DFT results

crystal	case	functional	remark	result
α-cristobalite SiO2(101) with 4.9 single silanols per nm²	etch step (*O)3Si(OH) + HF(g) + H2O(g) → (*O)2SiF(OH) + *OH + H2O(g) (HF breaking the Si-O back bond, with H2O as the proton's relay), 1.63 nm² cell	r2SCAN+rVV10	-	bond distance of the new Si–F bond in the final state 1.59 angstrom; bond distance of the new O–H bond in the final state 0.96 angstrom
Si(100)-(2×1), with one F on each dimer atom	etch step (*O)(*Si)(*SiF)SiF + HF(g) → (*O)(*Si)SiF2 + *SiHF (HF breaking the Si-Si dimer bond; O inserted in one of its back bonds), 1.18 nm² cell	r2SCAN+rVV10	-	bond length d_Si–F in the product for the bond formed in the reaction 1.58 angstrom; bond length d_Si–H in the product for the bond formed in the reaction 1.48 angstrom
Si0.5Ge0.5(100)-(2×1), with one F on each dimer atom	etch step F(g) → F (on the site's own Si), with the surface's Si-Si parted (the first reaction of F• near the Si-Ge back bond of (*Ge)(*Si)SiF2; once the site has reacted with 1 F2), at a site where one Si atom starts bonded to F at 1.59, F at 1.59, Si at 2.34, Ge at 2.38 Å, 1.22 nm² cell	r2SCAN+rVV10	one random arrangement of the alloy	bond distance of the new Si–F bond in the final state 1.58 angstrom
β-phase Si3N4 (0001) surface functionalized with fluorine at 6.0 atoms/nm² and NH at 6.0 groups/nm²	etch step (*N)2(*NH)SiF + HF(g) + NH3(g) → (*N)2SiF2···*NH2 + NH3(g) (HF adding across the Si-N back bond (to *NH), with NH3 as the proton's relay), computational cell spanning 1.50 nm² in the surface plane	r2SCAN+rVV10	-	bond length d_Si–F in the product for the bond formed in the reaction 1.66 angstrom; bond length d_N–H in the product for the bond formed in the reaction 1.02 angstrom